DFT results

FeV<sub>3</sub> (Pm-3n, cubic), (001) in-plane biaxial strain of -2.25% by DFT (PBEsol) → calculated energy band gap 0.00 eV
Sc<sub>4</sub>N<sub>2</sub>SbTe (P-6m2, hexagonal) by vdW-DF2 → calculated energy band gap 0.00 eV
ScBaSiF (P4/nmm, tetragonal), (100) in-plane biaxial strain of -0.75% by hybrid DFT (HSE06) (remark: doubtful: the k-points may have missed a band edge, or a crossing of bands) → calculated energy band gap 1.42 eV
Mo<sub>3</sub>SSe<sub>4</sub>Te (Cm, monoclinic), (100) in-plane biaxial strain of -2.4% by TASK → calculated energy band gap 1.12 eV
GaTe (Fmm2, orthorhombic), with the lattice vectors of AlTe by HSE12 → calculated energy band gap 1.39 eV [lab value: unstrained GaTe (C2/m): band gap 1.8 eV (0 K)]
MgCa<sub>5</sub> (P4/mmm, tetragonal) by hybrid DFT (HSE06) → calculated energy band gap 0.00 eV
Mg4Se3O (P-43m), on the lattice of Mg4Te3O by hybrid DFT (HSE06) → calculated energy band gap 1.59 eV
NiLaN (P4<sub>2</sub>/mmc, tetragonal) by BEEF-vdW → calculated energy band gap 0.00 eV
Tl3TeBr (C2/m) by GLLB-SC → calculated energy band gap 1.46 eV
AuBa<sub>2</sub>P (Fm-3m, cubic), (111) in-plane biaxial strain of +1.5% by hybrid DFT (HSE06) → calculated energy band gap 1.00 eV
ordered Cs<sub>0.5</sub>K<sub>0.5</sub>S (Imm2, orthorhombic) by hybrid DFT (HSE06) → calculated energy band gap 2.82 eV
RuNb<sub>2</sub>HfN<sub>4</sub> (P3m1, trigonal) by DFT-LDA → calculated energy band gap 0.00 eV
B<sub>2</sub>AsP (R3m, rhombohedral), superlattice with 2/2 periodicity by r2SCAN0 → calculated energy band gap 2.54 eV
B19 WIr (Pmma), -2.25% biaxial strain in the (010) plane, other dimensions held by vdW-DF2 → calculated energy band gap 0.00 eV
Sc2C (P-3m1), -0.5% biaxial strain in the (0001) plane by DFT (PBEsol) → calculated energy band gap 0.00 eV
Al2AsSb (R3m), +3% uniaxial strain along [0001], other dimensions held by hybrid DFT (HSE06) → calculated energy band gap 0.98 eV